| crystal | symmetry | theory | complexity factor of the holes in HSE06 | hole mass in HSE06, in the lightest direction [mₑ] | hole mass in HSE06, in the heaviest direction [mₑ] | least vertical distance from the holes' band to the next, near its edge, in HSE06 [eV] | assured complexity factor of the holes in HSE06 | assured density-of-states mass of the holes in HSE06 [mₑ] |
|---|---|---|---|---|---|---|---|---|
| Zn2GeSiP4 | I-4, #82 | DFT-HSE06 | 1.3 | 0.44 | 0.51 | 0.05 | 1.3 | 0.58 |
| Ga2GeTe4 | I-4, #82 | DFT-HSE06 | 5.3 | 0.41 | 3.03 | 1.25 | 5.3 | 1.76 |